First-principles data

Formula  Space group  Functional  Volume [Å³ per atom]
HfSnTe4  Cmc21  rev-vdW-DF2  31.4
Lu1 Nb8 O48 Sb7 Ti8  P1  r2SCANh  12.2
MgHgS2  P-4m2  HSE06  24.2
B16 Ca7 Mg1 O48 Zr8  R$\bar{3}$  PBE0  11.2